(100)-oriented β-ZrF₄ surface, top Zr atom (originally bonded to 6 F) carrying 2 NMe2 (the surface has 2 F fewer), 1.54 nm² surface cell by r2SCAN+rVV10 (remark: a state may be metastable) -> Zr Bader charge 2.65 e, total ligand charge from Bader analysis -0.90 e, Δz(Zr), outward positive 0.10 Å, minimum Zr-surface bond length 2.06 Å, no. of Zr-surface bonds left 4